Simulation summary

Zr6Cr3Ir2Pt (#65) by r2SCAN+rVV10 → ΔE_f -0.42 eV per atom
Hg2Zn3S2Te3 (Imm2) by DFT-LDA (remark: doubtful: it includes the strain energy of another functional's geometry) → ΔE_f -0.37 eV per atom
CaIrPtSi2 (I-4m2) by optB86b-vdW → ΔE_f -0.90 eV per atom
Cu3CdZn2Te6 (#156) by MACE-MPA-0 (machine-learned potential) → ΔE_f -0.24 eV per atom
Ba3Br5Cl (#38) by optB88-vdW → ΔE_f -2.67 eV per atom
Ba2YLuO5 (#1) by r2SCAN+D3(BJ)-ATM → ΔE_f -3.41 eV per atom
ScB3N4 (#115) by mBEEF → ΔE_f -0.90 eV per atom
CaPdBi2O6 (#146) by DFT-LDA (remark: doubtful: it includes the strain energy of another functional's geometry) → ΔE_f -1.70 eV per atom
Cs3RbSe2 (P-4m2) by PBEsol+D3(BJ) → ΔE_f -1.13 eV per atom
Sc2LaCu (#99) by PET-OMat-S (machine-learned potential) → ΔE_f -0.05 eV per atom
Sc2N (#164) by RPA@r2SCAN → ΔE_f -1.30 eV per atom
MgCdZn3SSe4 (#8) by rSCAN (remark: doubtful: it includes the strain energy of another functional's geometry) → ΔE_f -0.96 eV per atom